TiMn3 (Cm); r²SCAN; maximum local spin magnetic moment μ_spin within a sphere 3.74 μ_B
K3NaNp2Se6 (C2/m); r2SCAN+rVV10; maximum local spin magnetic moment μ_spin within a sphere 3.05 μ_B
ScFeGa3 (Pm-3m); r²SCAN; maximum local spin magnetic moment μ_spin within a sphere 2.27 μ_B
GdNi4P2 (P42/mnm); r²SCAN; maximum local spin magnetic moment μ_spin within a sphere 7.01 μ_B; avg. spin splitting (VBM − 1 eV to VBM) 0.023 eV; mean spin splitting ⟨ΔEs⟩ of the empty bands (lowest 1 eV) 0.034 eV; maximum spin polarisation of the current 24 %; energy of the lowest competing magnetic order relative to the lowest altermagnetic order 4.2 meV per magnetic atom
Ti3Co2In (P4/mmm); r²SCAN; maximum local spin magnetic moment μ_spin within a sphere 1.31 μ_B
Ti2MnCo (P4/mmm); r²SCAN; maximum local spin magnetic moment μ_spin within a sphere 1.03 μ_B
TaFePd6 (P4/mmm); r²SCAN; maximum local spin magnetic moment μ_spin within a sphere 3.59 μ_B
Sc3Fe4Ge4 (Immm); r²SCAN; maximum local spin magnetic moment μ_spin within a sphere 2.55 μ_B; energy of the lowest competing magnetic order relative to the lowest altermagnetic order -128 meV per magnetic atom
12L-perovskite Ba4GdIr3O12; r²SCAN; maximum local spin magnetic moment μ_spin within a sphere 6.81 μ_B
GdPd2O4 (I41/a); r²SCAN; maximum local spin magnetic moment μ_spin within a sphere 6.88 μ_B
Cs2Li2USe4 (C2/m); r2SCAN+rVV10; maximum local spin magnetic moment μ_spin within a sphere 1.99 μ_B
La4AlSn3 (Pmm2); r²SCAN; maximum local spin magnetic moment μ_spin within a sphere 0.18 μ_B
YFe2Al10 (Cmcm); r²SCAN; maximum local spin magnetic moment μ_spin within a sphere 0.85 μ_B; energy of the lowest competing magnetic order relative to the lowest altermagnetic order -5.1 meV per magnetic atom
K2TcI2Br4 (C2/m); r2SCAN+rVV10; maximum local spin magnetic moment μ_spin within a sphere 2.21 μ_B
VCuSi (Pnma); r²SCAN; maximum local spin magnetic moment μ_spin within a sphere 1.01 μ_B
Cs2TiF5 (Pmmm); r2SCAN+U; maximum local spin magnetic moment μ_spin within a sphere 0.71 μ_B